Computed values

Calculations on hydrogen interstitial near the heterointerface of an amorphous Al2O3 film on amorphous SiO2 (amorphous SiO2 layer, 0.3 Å away from interface 2, bonded to 1 oxygen when the charge is +1 and to 1 aluminum when it is -1) with r2SCAN (remark: one site in one model; a metastable level in HSE06; a lower state of another sort isn't counted; the H stays a proton, with its electrons on the stack's own atoms; its depth differs with its charge; the same calculation in HSE06 missed its lab check) yield a (+1/0) charge transition level above the a-Al2O3 VBM of 4.29 eV and a (0/-1) charge transition level above the a-Al2O3 VBM of 1.59 eV.